Computed values

* La<sub>2</sub>O<sub>3</sub> (Pbcn): DFT (PBE) energy per atom referenced to the Ia-3 structure 64.80 meV per atom
* rhombohedral In<sub>2</sub>O<sub>3</sub>: DFT (r2SCAN) energy per atom referenced to the Ia-3 structure 21.28 meV per atom
* monoclinic Y2O3 (C2/m): DFT (PBEsol) energy per atom referenced to the Ia-3 structure 30.33 meV per atom